Within r²SCAN+rVV10, TlGaI4 (P21/c) is found to have a calculated density of 5.31 g/cc, a decomposition energy ΔEd (compound minus competing phases) of -46 meV atom⁻¹ and a crystal binding energy relative to isolated atoms of 2.52 eV atom⁻¹.

Within DFT-r2SCAN, LiCuO2 (No. 12) is found to have a calculated density of 4.58 g/cc, a decomposition energy ΔEd (compound minus competing phases) of 26 meV atom⁻¹ and a crystal binding energy relative to isolated atoms of 4.04 eV atom⁻¹.

Within DFT-r2SCAN, Ba3PtZrSe2S4 (No. 14) is found to have a calculated density of 5.37 g/cc, a decomposition energy ΔEd (compound minus competing phases) of 53 meV atom⁻¹ and a crystal binding energy relative to isolated atoms of 5.02 eV atom⁻¹.

Within DFT-r2SCAN, Tl3Hf4Zr2N4 (P63/mmc) (no spin) is found to have a calculated density of 12.38 g/cc, a crystal binding energy relative to isolated atoms of 5.92 eV atom⁻¹ and an electronic density of states at the Fermi level N(EF) of 0.359 per eV per atom.

Al3MoO6 (No. 146) was studied in r²SCAN+U, where its calculated density equals 4.82 g/cc and its decomposition energy ΔEd (compound minus competing phases) equals 73 meV atom⁻¹.

ZnAl3GeN5 (No. 1) was studied in DFT-r2SCAN, where its calculated density equals 4.45 g/cc, its decomposition energy ΔEd (compound minus competing phases) equals 22 meV atom⁻¹ and its crystal binding energy relative to isolated atoms equals 5.10 eV atom⁻¹.

CuInPb2 (No. 63) was studied in DFT-r2SCAN, where its calculated density equals 9.82 g/cc, its decomposition energy ΔEd (compound minus competing phases) equals 71 meV atom⁻¹, its crystal binding energy relative to isolated atoms equals 2.94 eV atom⁻¹ and its electronic density of states at the Fermi level N(EF) equals 0.42 per eV per atom.

Within DFT (LDA), Ag2Ta6N5 (P-3m1) is found to have a calculated density of 14.71 g/cc, a decomposition energy ΔEd (compound minus competing phases) of 138 meV atom⁻¹ and an electronic density of states at the Fermi level N(EF) of 0.20 per eV per atom.

Within DFT-r2SCAN, Fe3As2 (No. 12) is found to have a calculated density of 7.65 g/cc, a crystal binding energy relative to isolated atoms of 3.97 eV atom⁻¹ and an electronic density of states at the Fermi level N(EF) of 0.442 per eV per atom.

TiB4O2N4 (No. 2) was studied in DFT-r2SCAN, where its calculated density equals 2.61 g/cc, its decomposition energy ΔEd (compound minus competing phases) equals 37 meV atom⁻¹ and its crystal binding energy relative to isolated atoms equals 6.81 eV atom⁻¹.

Mg2SnP2Te (No. 119) was studied in r²SCAN+rVV10, where its calculated density equals 3.63 g/cc, its decomposition energy ΔEd (compound minus competing phases) equals 42 meV atom⁻¹ and its crystal binding energy relative to isolated atoms equals 3.35 eV atom⁻¹.

CsTa14W20Sb4 (P4/mmm) was studied in DFT-r2SCAN, where its calculated density equals 15.28 g/cc, its decomposition energy ΔEd (compound minus competing phases) equals 93 meV atom⁻¹, its crystal binding energy relative to isolated atoms equals 7.29 eV atom⁻¹ and its electronic density of states at the Fermi level N(EF) equals 0.58 per eV per atom.

Experiment gives Cu2O (Pn-3m) a density of 6.14 g/cm³ (298 K) and a cohesive energy of 3.7721 eV per atom (0 K). Within DFT-r2SCAN, cuprite red copper oxide is found to have a calculated density of 6.21 g/cc, a decomposition energy ΔEd (compound minus competing phases) of 27 meV atom⁻¹ and a crystal binding energy relative to isolated atoms of 4.03 eV atom⁻¹.

La2Ir3Al9 (No. 63) was studied in DFT-r2SCAN, where its calculated density equals 7.46 g/cc, its decomposition energy ΔEd (compound minus competing phases) equals -80 meV atom⁻¹, its crystal binding energy relative to isolated atoms equals 5.28 eV atom⁻¹ and its electronic density of states at the Fermi level N(EF) equals 0.36 per eV per atom.

Within r²SCAN+rVV10, RbHfON (No. 61) is found to have a calculated density of 6.19 g/cc, a decomposition energy ΔEd (compound minus competing phases) of 176 meV atom⁻¹ and a crystal binding energy relative to isolated atoms of 5.85 eV atom⁻¹.

Within r²SCAN+rVV10, CsSnAsTe (No. 31) is found to have a calculated density of 4.82 g/cc, a decomposition energy ΔEd (compound minus competing phases) of 128 meV atom⁻¹ and a crystal binding energy relative to isolated atoms of 2.96 eV atom⁻¹.

SnAs3 (No. 166) was studied in r²SCAN+rVV10, where its calculated density equals 5.51 g/cc, its decomposition energy ΔEd (compound minus competing phases) equals 53 meV atom⁻¹, its crystal binding energy relative to isolated atoms equals 3.17 eV atom⁻¹ and its electronic density of states at the Fermi level N(EF) equals 0.25 per eV per atom.

Within DFT-r2SCAN, Ni5Be4Si2 (No. 71) is found to have a calculated density of 5.93 g/cc, a decomposition energy ΔEd (compound minus competing phases) of 31 meV atom⁻¹, a crystal binding energy relative to isolated atoms of 4.79 eV atom⁻¹ and an electronic density of states at the Fermi level N(EF) of 0.35 per eV per atom.

Within r²SCAN+U, PbNiV2O8 (C2/m) is found to have a calculated density of 5.30 g/cc and a decomposition energy ΔEd (compound minus competing phases) of 26 meV atom⁻¹.

Within r²SCAN+rVV10, GdIn16CrAs6Se36 (No. 1) is found to have a calculated density of 5.46 g/cc, a decomposition energy ΔEd (compound minus competing phases) of 45 meV atom⁻¹ and a crystal binding energy relative to isolated atoms of 3.33 eV atom⁻¹.

Experimentally, WGe2 (I4/mmm) has a density of 12.1 g/cm³ (MoSi2 type, X-ray density, Ge-rich limit of homogeneity range, X-ray powder diffraction). tungsten digermanide (No. 139) was studied in DFT-r2SCAN, where its calculated density equals 12.10 g/cc, its decomposition energy ΔEd (compound minus competing phases) equals 129 meV atom⁻¹, its crystal binding energy relative to isolated atoms equals 5.11 eV atom⁻¹ and its electronic density of states at the Fermi level N(EF) equals 0.20 per eV per atom.

KTa7Nb2C9 (No. 123) was studied in DFT-r2SCAN, where its calculated density equals 11.17 g/cc, its decomposition energy ΔEd (compound minus competing phases) equals 98 meV atom⁻¹, its crystal binding energy relative to isolated atoms equals 7.81 eV atom⁻¹ and its electronic density of states at the Fermi level N(EF) equals 0.27 per eV per atom.

Within DFT-r2SCAN, Ti2FeCo3Sn2 (No. 224) is found to have a calculated density of 8.42 g/cc, a decomposition energy ΔEd (compound minus competing phases) of 42 meV atom⁻¹, a crystal binding energy relative to isolated atoms of 4.63 eV atom⁻¹ and an electronic density of states at the Fermi level N(EF) of 0.25 per eV per atom.

Pt2FeGa (No. 4) was studied in DFT-r2SCAN, where its calculated density equals 14.61 g/cc, its decomposition energy ΔEd (compound minus competing phases) equals 82 meV atom⁻¹, its crystal binding energy relative to isolated atoms equals 5.16 eV atom⁻¹ and its electronic density of states at the Fermi level N(EF) equals 0.18 per eV per atom.

Within r²SCAN+rVV10, HgSbAs (No. 160) is found to have a calculated density of 7.66 g/cc, a decomposition energy ΔEd (compound minus competing phases) of 75 meV atom⁻¹, a crystal binding energy relative to isolated atoms of 2.13 eV atom⁻¹ and an electronic density of states at the Fermi level N(EF) of 0.18 per eV per atom.

Ti2IrO6 (No. 136) was studied in DFT-PBEsol, where its calculated density equals 6.78 g/cc, its decomposition energy ΔEd (compound minus competing phases) equals 89 meV atom⁻¹ and its electronic density of states at the Fermi level N(EF) equals 0.57 per eV per atom.

Within DFT-r2SCAN, B2 VRu (non-spin-polarized) is found to have a calculated density of 9.48 g/cc, a crystal binding energy relative to isolated atoms of 5.76 eV atom⁻¹ and an electronic density of states at the Fermi level N(EF) of 1.491 per eV per atom.

B2CS (I-42d) was studied in DFT-r2SCAN, where its calculated density equals 3.09 g/cc, its decomposition energy ΔEd (compound minus competing phases) equals 78 meV atom⁻¹ and its crystal binding energy relative to isolated atoms equals 5.94 eV atom⁻¹.

Within optB86b-vdW, LiAlNb2Se4Cl3 (No. 146) is found to have a calculated density of 3.83 g/cc, a decomposition energy ΔEd (compound minus competing phases) of 86 meV atom⁻¹ and an electronic density of states at the Fermi level N(EF) of 0.25 per eV per atom.

K3TlNbO3F3 (No. 39) was studied in r²SCAN+rVV10, where its calculated density equals 4.63 g/cc, its decomposition energy ΔEd (compound minus competing phases) equals 14 meV atom⁻¹ and its crystal binding energy relative to isolated atoms equals 4.80 eV atom⁻¹.

Pb2Be8AlTaO14 (No. 26) was studied in DFT-r2SCAN, where its calculated density equals 6.63 g/cc, its decomposition energy ΔEd (compound minus competing phases) equals 33 meV atom⁻¹ and its crystal binding energy relative to isolated atoms equals 6.11 eV atom⁻¹.

Within DFT-r2SCAN, Nd2MgPd2 (No. 127) is found to have a calculated density of 7.30 g/cc, a decomposition energy ΔEd (compound minus competing phases) of 3 meV atom⁻¹ and an electronic density of states at the Fermi level N(EF) of 0.65 per eV per atom.